When rock-salt SrO (Fm-3m, cubic) is calculated with DFT-r2SCAN, the hole polaron level above the VBM is 1.32 eV and the E_ST (hole) is 0.356 eV.

When cubic Na3SbSe4 (I-43m, cubic) is calculated with DFT-r2SCAN, the hole polaron level above the VBM is 0.56 eV and the E_ST (hole) is 0.03 eV.

When CaGeO3 wollastonite (P-1, triclinic) is calculated with DFT-r2SCAN, the hole polaron level above the VBM is 2.05 eV and the E_ST (hole) is 0.738 eV.

We ran DFT-r2SCAN on RbZn4(BO3)3 (P2/c) and found that its hole polaron level above the VBM is 1.81 eV and its E_ST (hole) is 0.70 eV.

When Na2GeO3 (Cmc21) is calculated with DFT-r2SCAN, the hole polaron level above the VBM is 1.98 eV and the E_ST (hole) is 0.80 eV.

When Sc2CaO4 (Pnma, orthorhombic) is calculated with DFT-r2SCAN, the hole polaron level above the VBM is 1.28 eV and the E_ST (hole) is 0.263 eV.

When α-AlLiH4 is calculated with DFT-r2SCAN, the hole polaron level above the VBM is 2.91 eV and the E_ST (hole) is 0.857 eV.

We ran r2SCAN+rVV10 on TeSO5 (P-1) and found that its hole polaron level above the VBM is 2.69 eV and its E_ST (hole) is 1.07 eV.

We ran DFT-r2SCAN on wolframite-type TaScO4 and found that its hole polaron level above the VBM is 1.75 eV and its E_ST (hole) is 0.59 eV.

When NbBi3O7 (C222_1, orthorhombic) is calculated with DFT-r2SCAN, the hole polaron level above the VBM is 1.26 eV and the E_ST (hole) is 0.495 eV.

When K4Ge2Si3O12 (R-3c, rhombohedral) is calculated with DFT-r2SCAN, the hole polaron level above the VBM is 2.26 eV and the E_ST (hole) is 0.791 eV.

We ran DFT-r2SCAN on IrY3O6 (R-3, rhombohedral) and found that its hole polaron level above the VBM is 1.37 eV and its E_ST (hole) is 0.64 eV.

We ran DFT-r2SCAN on V2Mg3O8 (Cmce, orthorhombic) and found that its hole polaron level above the VBM is 1.69 eV and its E_ST (hole) is 0.603 eV.

When chalcopyrite AlAgS2 (I-42d, tetragonal) is calculated with DFT-r2SCAN, the hole polaron level above the VBM is 0.29 eV and the E_ST (hole) is 0.06 eV.

When YCsF4 (Cmcm, orthorhombic) is calculated with DFT-r2SCAN, the hole polaron level above the VBM is 5.17 eV and the E_ST (hole) is 2.086 eV.

When SrSiTeO6 (P312, trigonal) is calculated with DFT-r2SCAN, the hole polaron level above the VBM is 2.27 eV and the E_ST (hole) is 0.924 eV.

We ran DFT-r2SCAN on nordenskiöldine (CaSnB2O6) and found that its hole polaron level above the VBM is 2.01 eV and its E_ST (hole) is 0.74 eV.

We ran DFT-r2SCAN on LiLa(CO3)2 (C2/c) and found that its hole polaron level above the VBM is 2.08 eV and its E_ST (hole) is 0.912 eV.

We ran DFT-r2SCAN on dolomite-type MgSnB2O6 and found that its hole polaron level above the VBM is 1.93 eV and its E_ST (hole) is 0.704 eV.

When Al2MgGeN4 (I-42m, tetragonal) is calculated with DFT-r2SCAN, the hole polaron level above the VBM is 0.94 eV and the E_ST (hole) is 0.30 eV.

We ran r2SCAN+rVV10 on AuSO3Cl (P-1, triclinic) and found that its hole polaron level above the VBM is 0.27 eV and its E_ST (hole) is 0.09 eV.

When Mg3NF3 (Pm-3m, cubic) is calculated with DFT-r2SCAN, the hole polaron level above the VBM is 2.59 eV, the E_ST (hole) is 1.05 eV and the energy barrier for small-polaron hopping of holes is 0.50 eV.

We ran r2SCAN+rVV10 on K3S2H (P2_1/c, monoclinic) and found that its hole polaron level above the VBM is 0.88 eV and its E_ST (hole) is 0.387 eV.

When CsYW2O8 (C2/c) is calculated with DFT-r2SCAN, the hole polaron level above the VBM is 1.62 eV and the E_ST (hole) is 0.544 eV.